[r²SCAN] Pd2IrSiTe2 (Pnma), (001) surface: specific surface energy = 0.34 J/m²